First-principles data

| Compound | Space group | Case | expt. | Functional | Remark | Result |
|---|---|---|---|---|---|---|
| Mo2 Nb1 S1 Se5 | Cm, no. 8 | - | - | rVV10 | - | mean atomic volume 21 Å³/atom |
| La1 P1 S1 Y1(11-20) slab | R3m, no. 160 | d_slab = 6.1 Å | - | r2SCAN meta-GGA | - | work function φ 2.9 eV |
| Cu1 Ge2 Ni5 | Pbam, no. 55 | Al_Ge defect, 1 out of 8 | - | DFT (PBEsol) | - | substitutional energy -0.8 eV |
| modified spinel zinc orthosilicate | - | Mn_Si defect, 1 out of 4 | undoped Zn2SiO4 (willemite, R-3): band gap = 5.4 eV | GW (G₀W₀@r2SCAN) | doubtful | calculated width of the largest electronic gap close to E_F 2.059 eV |
| Au1 N1 Nb3 | R-3m, no. 166 | - | - | HSE06 hybrid DFT | - | mean density of states in a window of roughly ±0.4 eV centred on E_F 0.570 states/eV per atom |
| nickel tungsten oxide(0 1 0) slab | P2_1/c, no. 14 | d_slab = 9.3 Å | - | DFT (PBEsol) | - | γ_surf 0.7 J/m^2 |
| Mo4 Nb5 | I4/mmm, no. 139 | - | - | DFT (PBEsol) | - | mean atomic volume 16 Å³/atom |
| Br2 Cl1 Tl3(0 0 1) slab | Immm, no. 71 | d_slab = 13.7 Å | - | r2SCAN+rVV10 | - | γ_surf 0.2 J/m^2 |
| Mo5 Nb2 V1 | I4/mmm, no. 139 | - | - | r2SCAN meta-GGA | - | mean density of states in a window of roughly ±0.4 eV centred on E_F 0.585 states/eV per atom |
| N2 O1 Zr2 | I4/mmm, no. 139 | Zr_i^0 defect, calculated in a cell of 25 atoms | - | TASK | doubtful: the moment doesn't fit the electron count, so bands are partly filled on this k-mesh | total magnetic moment per cell 1.675 μB; maximum local spin moment 0.697 μB |
| VZnGa2 | - | (100) film, about 9 Å thick | - | HSE06 hybrid DFT | - | net magnetization 0.5 Bohr magnetons per atom |
| Al5 Co2 Ir2 Ni1 | - | (110)-cut slab, thickness ≈ 8 Å, indexed as {101} in the underlying tetragonal cell, Ag substituted for the outermost Al | - | PBEsol+SOC | - | work function φ 4.5 eV |
| Ba2LiAg3In2Ge2 | Pmm2 | - | - | DFT-LDA | - | mean density of states in a window of roughly ±0.4 eV centred on E_F 0.569 states/eV per atom |
| NaBa4CuC2O10 | I-42m | neutral C vacancy, 36-atom cell | - | HISS | - | calculated width of the largest electronic gap close to E_F 3.063 eV; calculated energy of the lowest unoccupied state relative to the highest occupied state 3.063 eV |
| Ca1 O6 Sn2 Sr1 | Pmn2_1, no. 31 | N_O defect (site 4 of 4), 1 out of 24 | - | HSE06 hybrid DFT | doubtful: it includes the strain energy of another functional's geometry | substitutional energy 5.2 eV |
| Ba4MgSn | P4/mmm | - | - | N12 | - | mean density of states in a window of roughly ±0.4 eV centred on E_F 1.032 states/eV per atom |
| Co1 Fe5 Ni4 | P4/mmm, no. 123 | - | - | MEAM (force field) | - | mean atomic volume 11 Å³/atom |
| Al8 Fe1 Rh2 | - | (001)-cut slab, ca. 11 Å thick, in the ordered crystal's own setting, outermost Al sites occupied by Ga | - | HISS | - | calculated E_g 0.0 eV |
| Bi1 Cs1 H1 In1 | P3m1, no. 156 | - | - | AM05 | - | Hill shear modulus 10.49 GPa; polycrystalline Young's modulus (Hill) 26.42 GPa; elastic stiffness c11 45.61 GPa; elastic stiffness c12 16.59 GPa; elastic stiffness c13 8.86 GPa; elastic stiffness c33 20.66 GPa |
| Pd2AsTe | P-6m2 | (11-20) surface, 6.0 Å film | - | DFT (PBEsol) | - | γ_surf 0.7 J/m^2 |
| Mg6Rh2Pd | P-3m1 | Zn substituting for Mg (next to 3 Mg, 1 Pd and 3 Rh), 1 in 24 | - | r2SCAN+D3(BJ) | - | mean density of states in a window of roughly ±0.4 eV centred on E_F 0.305 states/eV per atom |
| Ge1 S3 Sn1 | P2_1/c, no. 14 | atomically thin sheet, 2 layers thick | - | MS-B86bl | - | EA 3.6 eV |
| Pd7 Ti3(1 0 0) slab | C2/m, no. 12 | d_slab = 13.7 Å | - | PET-OMAD-S (machine-learned potential) | - | γ_surf 2.0 J/m^2 |
| θ-TaN | P-6m2 | K substituting for Ta, 1 in 18 | - | r2SCAN+SOC | doubtful: it includes the strain energy of another functional's geometry | substitutional energy 7.4 eV |
| Co1 Ge1 Ru1 Ti1(1 1 0) slab | F-43m, no. 216 | d_slab = 8.4 Å | - | PET-OMat-S (machine-learned potential) | - | γ_surf 1.6 J/m^2 |
| Rh7Ga | Fm-3m | neutral B interstitial, 32-atom cell | - | TM | doubtful: the average over energy may be far from the value at the Fermi level itself, and can even change the other way | mean density of states in a window of roughly ±0.4 eV centred on E_F 1.003 states/eV per atom |
| Cu2 La1(1 1 0) slab | I4_1/amd, no. 141 | d_slab = 12.7 Å | - | DFT-LDA | - | mean density of states in a window of roughly ±0.2 eV centred on E_F 0.709 states/eV per atom |
| Al1 Cr1 Hf1 Ru1 | F-43m, no. 216 | Ti_Cr defect, 1 out of 8 | - | r2SCAN meta-GGA | - | a 6.292 Å; average distance from the dopant site to its 8 nearest neighbors 2.744 Å; change in cell volume per atom 0.646 % |
| Al5 Cu1 Y3 | - | (10-10)-cut slab, ca. 12 Å thick, in the ordered crystal's own setting, outermost Y sites occupied by La | - | DFT (PBEsol) | - | calculated E_g 0.0 eV |
| Cd1 Hg4 S2 Se3(1 0 0) slab | Imm2, no. 44 | d_slab = 8.5 Å | - | BEEF-vdW | - | EA 5.0 eV |
| mullite-type Bi2Al4O9 | - | P_O defect (site 2 of 4), 1 out of 18 | - | PBEsol+SOC | doubtful | largest orbital moment magnitude on any atom 0.003 μB |
| Ir1 Pd1 Sn1 Zn1(1 0 0) slab | I-4m2, no. 119 | d_slab = 6.2 Å | - | r2SCAN+SOC | doubtful: it includes the strain energy of another functional's geometry | γ_surf 1.3 J/m^2 |